tetragonal CuMnAs in P4/nmm, (100) slab, 7.1 Å film; DFT (PBEsol) (remark: not the ground state); mean nearest-neighbour (NN) spacing 2.413 Å; distance between the top and bottom atomic planes of the slab 5.703 Å; shortest interatomic distance d_min 2.393 Å
D03 Fe3Ga in Fm-3m, (110) slab, 8.0 Å film; r2SCAN meta-GGA; magnetic moment per atom 1.93 μB per atom